Rh2FeSi (space group I4/mmm); r2SCAN meta-GGA; bulk modulus B: 239 GPa
BaAg2 (space group P6/mmm); r2SCAN meta-GGA; bulk modulus B: 37 GPa
CaPtBe2 (space group R-3m); r2SCAN meta-GGA; bulk modulus B: 93 GPa
beta-plumbic oxide (space group P42/mnm); r2SCAN+rVV10; bulk modulus B: 137 GPa; vs expt.: bulk modulus 175 GPa (rutile type)